DFT results

With r2SCAN+rVV10, we obtain for zinc-blende GaN co-doped with 8.33% Be on the cation sublattice and 8.33% O on the anion sublattice (stress-free, one quasi-random Ga44Be4N44O4 cell) (remark: not checked against measurements) an a-axis lattice constant of 4.448 Å.